Within HSEsol, ZnSiN₂ (P3m1, no. 156) is found to have a computed electronic band gap of 2.01 eV.